{"formula": "CuGa5Se8(2 0 -1) surface", "sg": "C2", "xc": "r2SCAN+rVV10", "surface energy σ [J/m2]": 0.6}
{"formula": "Sc2FeSi2", "sg": "C2/m", "case": "(20-1) surface", "xc": "r²SCAN", "surface energy σ [J/m2]": 1.3}
{"formula": "MnFe4Ga(11-21) surface", "sg": "P3m1", "xc": "r²SCAN", "surface energy σ [J/m2]": 2.1}
{"formula": "Cu4CdSi2S7(1 0 0) surface", "sg": "Cc", "xc": "r²SCAN", "surface energy σ [J/m2]": 0.5}
{"formula": "MgZnGe2P4(1 0 1) surface", "sg": "I-4", "xc": "r²SCAN", "surface energy σ [J/m2]": 0.8}
{"formula": "Ca2ScTaO6", "sg": "P21/c", "case": "(10-1) surface", "xc": "GGA-PBEsol", "surface energy σ [J/m2]": 1.3}
{"formula": "C12A7(1 3 0) surface", "sg": "I-4", "xc": "r²SCAN", "surface energy σ [J/m2]": 1.2}
{"formula": "FeNi4(0 0 1) surface", "sg": "Cmmm", "xc": "r²SCAN", "surface energy σ [J/m2]": 2.6}
{"formula": "Ag16MgZn7Si8Se32(1 0 3) surface", "sg": "I-4", "xc": "r²SCAN", "surface energy σ [J/m2]": 0.4}
{"formula": "La3AgSiS7(30-31) surface", "sg": "P63", "xc": "r²SCAN", "remark": "perhaps lowered by a distortion", "surface energy σ [J/m2]": 0.7}
{"formula": "Au31InS16(02-21) surface", "sg": "R-3m", "xc": "r²SCAN", "surface energy σ [J/m2]": 0.5}
{"formula": "Ca3Ga2O6(0 1 0) surface", "sg": "Pc", "xc": "r²SCAN", "surface energy σ [J/m2]": 0.6}
{"formula": "Cs12Ir3VF28(1 1 0) surface", "sg": "Immm", "xc": "r²SCAN", "surface energy σ [J/m2]": 0.1}
{"formula": "Zr3GaO(1 3 1) surface", "sg": "Cmcm", "xc": "LDA", "surface energy σ [J/m2]": 2.0}
{"formula": "Y2In(1 1 0) surface", "sg": "Pnma", "xc": "r²SCAN", "surface energy σ [J/m2]": 1.1}
{"formula": "cubic Pt3Al(2 1 1) surface", "xc": "r²SCAN", "surface energy σ [J/m2]": 2.0}
{"formula": "CuNb4Te2Se6(1 0 0) surface", "sg": "C2/m", "xc": "r2SCAN+rVV10", "surface energy σ [J/m2]": 0.2}
{"formula": "Lu7Y8RuO16(O2)8(2 0 -1) surface", "sg": "Cm", "xc": "r²SCAN", "surface energy σ [J/m2]": 1.1}
{"formula": "BaMgO2(10-12) surface", "sg": "P3121", "xc": "r²SCAN", "surface energy σ [J/m2]": 1.1}
{"formula": "Pt2CuAl(1 1 1) surface", "sg": "P4/mmm", "xc": "r²SCAN", "surface energy σ [J/m2]": 1.7}
{"formula": "InTa2S4(0 1 0) surface", "sg": "Imm2", "xc": "r2SCAN+rVV10", "surface energy σ [J/m2]": 0.2}
{"formula": "LaSc5Rh4(0 0 1) surface", "sg": "P4/mmm", "xc": "r2SCAN+rVV10", "surface energy σ [J/m2]": 1.2}
{"formula": "ScBe2(10-11) surface", "sg": "P6/mmm", "xc": "r2SCAN+rVV10", "surface energy σ [J/m2]": 1.5}
{"formula": "CaPtSn(1 0 0) surface", "sg": "Pnma", "xc": "r²SCAN", "surface energy σ [J/m2]": 1.0}